formula	case	functional	remark	result
unsupported 8-cation-layer (110) slab cleaved from ferroelectric o-Hf$_{0.5}$Zr$_{0.5}$O$_{2}$ (Pca21)	polar along c, Hf and Zr ordered in alternate layers, after adsorption of 1 H$_{2}$O on each face of the 37 Å² cell	LDA on r2SCAN+rVV10 geometries	not checked against measurements; sensitive to the arrangement of H	abs. face-to-face vacuum-level offset 0.00 eV
t-ZrO$_{2}$ (100) slab in vacuum (P42/nmc, 8 cation layers)	indexing cell 3.6 Å × 3.6 Å × 5.2 Å, HF uptake of 3 per 37 Å² per side	r2SCAN on r2SCAN+rVV10 geometries	not checked against measurements; it may have no barrier to the lower form; sensitive to the arrangement of H; only metastable	abs. face-to-face vacuum-level offset 0.33 eV
a free-standing (010) film of 8 cation layers cut from polar orthorhombic (Pca21) HfO2	polar axis c, with 2 H2O taken up on each face per 26 Å² cell	HSE06 on r2SCAN+rVV10 geometries	not checked against measurements; sensitive to the arrangement of H	abs. face-to-face vacuum-level offset 0.00 eV; ΔIP vs. bare film (bulk VBM reference, mean of both surfaces) -0.52 eV